Computed values

[HSE06+SOC] ZnTe/MgS heterojunction on CdS(110): CBM of the second layer relative to the first layer = -0.400 eV, VBM of the first layer relative to the second layer = 2.52 eV, computed energy gap of the first layer = 1.89 eV, computed energy gap of the second layer = 4.00 eV
[HSE06+SOC] InAs1−xSbx (x = 0.125)/AlAs1−xSbx (x = 0.625) heterojunction on GaSb(001): CBM of the second layer relative to the first layer = 1.11 eV, VBM of the first layer relative to the second layer = 0.0771 eV, computed energy gap of the first layer = 0.135 eV, computed energy gap of the second layer = 1.33 eV
[HSE06+SOC] In0.5Ga0.5As0.9375P0.0625/InAs0.25P0.75 on InP(001): CBM of the second layer relative to the first layer = 0.144 eV, VBM of the first layer relative to the second layer = 0.252 eV, computed energy gap of the first layer = 0.698 eV, computed energy gap of the second layer = 1.09 eV
[HSE06+SOC] In0.375Ga0.625As0.8125Sb0.1875/GaAs1−xSbx (x = 0.9375) heterojunction on InP(001): CBM of the second layer relative to the first layer = 0.759 eV, VBM of the first layer relative to the second layer = -0.576 eV, computed energy gap of the first layer = 0.505 eV, computed energy gap of the second layer = 0.688 eV
[HSE06+SOC] Si1−xGex (x = 0.09375)/Si heterojunction on Si(001): CBM of the second layer relative to the first layer = -0.0244 eV, VBM of the first layer relative to the second layer = 0.101 eV, computed energy gap of the first layer = 1.05 eV, computed energy gap of the second layer = 1.12 eV
[HSE06+SOC] ZnxCd1−xSe (x = 0.3125)/CdxMg1−xSe (x = 0.25) heterojunction on InP(001): CBM of the second layer relative to the first layer = 0.713 eV, VBM of the first layer relative to the second layer = 0.585 eV, computed energy gap of the first layer = 1.56 eV, computed energy gap of the second layer = 2.85 eV
[HSE06+SOC] GaAs1−xSbx (x = 0.4375)/AlP heterojunction on GaAs(110): CBM of the second layer relative to the first layer = -0.255 eV, VBM of the first layer relative to the second layer = 1.55 eV, computed energy gap of the first layer = 0.752 eV, computed energy gap of the second layer = 2.05 eV
[HSE06+SOC] InxGa1−xAs (x = 0.5)/AlAs heterojunction on AlAs(110): CBM of the second layer relative to the first layer = 0.415 eV, VBM of the first layer relative to the second layer = 0.798 eV, computed energy gap of the first layer = 0.779 eV, computed energy gap of the second layer = 1.99 eV
[HSE06+SOC] GaAs0.5Sb0.5/AlAs on In0.044Ga0.956As(001): CBM of the second layer relative to the first layer = -0.117 eV, VBM of the first layer relative to the second layer = 1.24 eV, computed energy gap of the first layer = 0.864 eV, computed energy gap of the second layer = 1.99 eV
[HSE06+SOC] GaAs1−xSbx (x = 0.5)/AlAs heterojunction on In0.045Ga0.955As(110): CBM of the second layer relative to the first layer = 0.0540 eV, VBM of the first layer relative to the second layer = 1.24 eV, computed energy gap of the first layer = 0.701 eV, computed energy gap of the second layer = 1.99 eV
[HSE06+SOC] InxGa1−xAs (x = 0.5625)/AlAs1−xSbx (x = 0.5625) heterojunction on In0.625Al0.375As(001): CBM of the second layer relative to the first layer = 0.953 eV, VBM of the first layer relative to the second layer = 0.0221 eV, computed energy gap of the first layer = 0.540 eV, computed energy gap of the second layer = 1.52 eV
[a dielectric-dependent hybrid+SOC] β-Al0.5In0.25Ga1.25O3/β-(AlxGa1−x)2O3 (x = 0.25) heterojunction on β-Ga2O3(010): CBM of the second layer relative to the first layer = 0.234 eV, computed energy gap of the first layer = 5.17 eV, computed energy gap of the second layer = 5.44 eV
[HSE06+SOC] In0.5Al0.1875Ga0.3125As/In0.5Al0.5As on InP(001): CBM of the second layer relative to the first layer = 0.330 eV, VBM of the first layer relative to the second layer = 0.169 eV, computed energy gap of the first layer = 0.931 eV, computed energy gap of the second layer = 1.43 eV
[HSE06+SOC] ZnTe/MgSe heterojunction on MgSe(001): CBM of the second layer relative to the first layer = -0.415 eV, VBM of the first layer relative to the second layer = 1.92 eV, computed energy gap of the first layer = 2.02 eV, computed energy gap of the second layer = 3.52 eV
[HSE06+SOC] In0.3125Ga0.6875As/AlAs0.75Sb0.25 on In0.25Ga0.75As(001): CBM of the second layer relative to the first layer = 0.576 eV, VBM of the first layer relative to the second layer = 0.207 eV, computed energy gap of the first layer = 0.809 eV, computed energy gap of the second layer = 1.59 eV
[HSE06+SOC] AlAs1−xSbx (x = 0.75)/HgxZn1−xTe (x = 0.25) heterojunction on GaSb(110) (remark: this method failed a lab check: barrier for electrons): CBM of the second layer relative to the first layer = -0.245 eV
[HSE06+SOC] Ge/Si0.71875Ge0.28125 on Si0.75Ge0.25(001): CBM of the second layer relative to the first layer = -0.322 eV, VBM of the first layer relative to the second layer = 0.755 eV, computed energy gap of the first layer = 0.583 eV, computed energy gap of the second layer = 1.02 eV
[HSE06+SOC] In0.125Ga0.875Sb/AlAs0.375Sb0.625 on In0.75Ga0.25As(001): CBM of the second layer relative to the first layer = 0.161 eV, VBM of the first layer relative to the second layer = 0.797 eV, computed energy gap of the first layer = 0.531 eV, computed energy gap of the second layer = 1.49 eV
[HSE06+SOC] In0.6875Ga0.3125As0.8125P0.1875/InxAl1−xP (x = 0.625) heterojunction on InP(001): CBM of the second layer relative to the first layer = 0.826 eV, VBM of the first layer relative to the second layer = 0.451 eV, computed energy gap of the first layer = 0.660 eV, computed energy gap of the second layer = 1.94 eV
[HSE06+SOC] ZnxCd1−xSe (x = 0.6875)/MgSe heterojunction on CdS0.8125Se0.1875(001): CBM of the second layer relative to the first layer = 0.781 eV, VBM of the first layer relative to the second layer = 0.946 eV, computed energy gap of the first layer = 1.80 eV, computed energy gap of the second layer = 3.52 eV
[a dielectric-dependent hybrid+SOC] PbZrxTi1−xO3 (x = 0.25)/CaSnO3 heterojunction on Ba0.5Pb0.5TiO3(001) (remark: this method failed a lab check: barrier for electrons): CBM of the second layer relative to the first layer = 0.683 eV
[HSE06+SOC] GaAs1−xSbx (x = 0.125)/In0.5Al0.4375Ga0.0625P heterojunction on GaAs(001): CBM of the second layer relative to the first layer = 0.205 eV, VBM of the first layer relative to the second layer = 0.935 eV, computed energy gap of the first layer = 1.06 eV, computed energy gap of the second layer = 2.20 eV
[HSE06+SOC] Ge/InxGa1−xAs (x = 0.25) heterojunction on GaAs(110) (remark: this method failed a lab check: barrier for electrons): CBM of the second layer relative to the first layer = -0.166 eV
[HSE06+SOC] InxGa1−xAs (x = 0.375)/In0.0625Ga0.9375As0.75Sb0.25 heterojunction on In0.125Al0.875As(001): CBM of the second layer relative to the first layer = 0.278 eV, VBM of the first layer relative to the second layer = -0.245 eV, computed energy gap of the first layer = 0.788 eV, computed energy gap of the second layer = 0.822 eV